compound  system  theory  bond order (Wiberg) of the Ge–N linkage to the departing fragment  charge of the central Ge in Knizia's intrinsic atomic orbital scheme [e]  leaving N atom charge (IAO) [e]  Ge-F WBO (newly formed bond)
the first intermediate in the aqueous cleavage of the Ge-N bond of Ge(OH)3-NHGe(OH)3 (a cluster model of the oxidised surface of a nitride of Ge) by HF  3 further explicit waters, etchant at 1 mol/L, associative path; at this point: adduct  ωB97M-V/SMD//B3LYP-D4  0.76  1.71  -1.09  0.43